We ran DFT-r2SCAN on the Ti(W) defect in β-tungsten monoboride (Cmcm, orthorhombic) (1 in 14) and found that its a-axis length is 3.168 Å, its lattice parameter b is 8.440 Å, its lattice parameter c is 3.088 Å, its average distance from the dopant site to its 7 nearest neighbors is 2.344 Å and its relative change in mean atomic volume is -0.226 %.
We ran DFT-r2SCAN on scheelite-type calcium molybdate and found that its a-axis length is 5.236 Å, its lattice parameter c is 11.39 Å, its volumetric mass density is 4.253 g/cm³, its ⟨dNN⟩ is 1.891 Å and its mean separation ⟨d⟩ between calcium and its 8 closest neighbors is 2.458 Å. As measured, it has a = 5.226, c = 11.43 Å (scheelite, 298 K, X-ray diffraction) and a density of 4.35 g/cm³ (tetragonal, 298 K).
We ran DFT-r2SCAN on La3Rh2PtSn3 (P31m, trigonal) and found that its a-axis length is 7.583 Å and its lattice parameter c is 4.206 Å.
When Rb4Al5In (Imm2) is calculated with DFT-HSE06, the a-axis length is 6.408 Å, the lattice parameter b is 15.98 Å, the lattice parameter c is 6.535 Å, the volumetric mass density is 2.937 g/cm³, the ⟨dNN⟩ is 3.056 Å and the mean separation ⟨d⟩ between aluminum and its 4 closest neighbors is 2.741 Å.